First-principles data

[r²SCAN+rVV10] ordered Ga0.5Al0.5N(11-20) slab (No. 156): E_surf = 2.43 J/m^2
[r²SCAN+rVV10 with HSE06 band edges] ScAlCO(01-12)/RuSi(100) heterojunction: hole barrier from ScAlCO into RuSi = 0.133 eV, electron barrier from RuSi into ScAlCO = 0.605 eV
[r²SCAN] Y8CN3 (No. 166): maximum local magnetic moment = 0.16 μ_B, magnetization = 0.00 T, modulus of the electron spin polarization P(EF) = 0.00 %, energy advantage of parallel spin alignment over the best alternative arrangement = -8 meV per magnetic atom
[HSE06 with spin-orbit coupling where it matters, at 300 K] chalcopyrite ZnGeAs2: m*_DOS,e (HSE06) = 0.06 m_e